{"formula": "rhombohedral Cu3Si2", "sg": "R-3m", "xc": "r2SCAN meta-GGA", "ρ [g/cm³]": 6.72, "decomposition energy ΔE_d (compound minus competing phases) [meV atom⁻¹]": 187, "cohesive energy [eV atom⁻¹]": 4.08, "total DOS at the Fermi energy [per eV per atom]": 0.26}
{"formula": "Zr5C4N", "sg": "R-3m", "xc": "r2SCAN meta-GGA", "ρ [g/cm³]": 6.67, "decomposition energy ΔE_d (compound minus competing phases) [meV atom⁻¹]": 10, "cohesive energy [eV atom⁻¹]": 7.58, "total DOS at the Fermi energy [per eV per atom]": 0.16}
{"formula": "monoclinic O14V2W3", "sg": "P21/m", "xc": "r2SCAN+D4", "ρ [g/cm³]": 5.92, "decomposition energy ΔE_d (compound minus competing phases) [meV atom⁻¹]": 16}
{"formula": "orthorhombic O3Rb2Ti", "sg": "Cmcm", "xc": "r2SCAN meta-GGA", "ρ [g/cm³]": 4.23, "decomposition energy ΔE_d (compound minus competing phases) [meV atom⁻¹]": -38, "cohesive energy [eV atom⁻¹]": 5.07}
{"formula": "tetragonal Cl15Li31MnO8S", "sg": "P4mm", "xc": "PBE0", "ρ [g/cm³]": 2.14, "decomposition energy ΔE_d (compound minus competing phases) [meV atom⁻¹]": 32}
{"formula": "orthorhombic GaN2Sc", "sg": "Pna21", "xc": "r2SCAN meta-GGA", "ρ [g/cm³]": 4.64, "decomposition energy ΔE_d (compound minus competing phases) [meV atom⁻¹]": 188, "cohesive energy [eV atom⁻¹]": 5.34}
{"formula": "4Hb-TaSe2", "sg": "P63/mmc", "xc": "r2SCAN+rVV10", "ρ [g/cm³]": 8.52, "decomposition energy ΔE_d (compound minus competing phases) [meV atom⁻¹]": 9, "cohesive energy [eV atom⁻¹]": 5.51, "total DOS at the Fermi energy [per eV per atom]": 0.44, "lab value": "TaSe2 (2H, P63/mmc): density = 8.669 g/cm³"}
{"formula": "trigonal C6Ca2Pd", "sg": "P-3m1", "xc": "r2SCAN meta-GGA", "ρ [g/cm³]": 3.42, "decomposition energy ΔE_d (compound minus competing phases) [meV atom⁻¹]": 40, "cohesive energy [eV atom⁻¹]": 6.19, "total DOS at the Fermi energy [per eV per atom]": 0.30}